DFT results

At the HSE06 on r2SCAN geometries level, an O atom (bonded to 1 In, 1 Ga and 1 Zn; to 2 In and 1 Ga without the defect; 2.09 Å from the defect) at an O vacancy holding two H (charge +2; as one H on metal and a hydroxyl; the missing O was bonded to 2 In and 1 Zn; nearest metals In at 2.1 Å, Zn at 2.1 Å, In at 2.2 Å, Ga at 2.9 Å and Zn at 3.4 Å) in a-InGaZnO<sub>4</sub> obtained at a quenching rate of 3 K ps⁻¹ (remark: such values missed their lab check; a learned potential made the glass) shows a ¹⁷O QCC (C_Q) of 3.49 MHz.